GGA-PBE run on MnBi2ScO6 (R3, no. 146) finished: volume = 13.4 Å^3/atom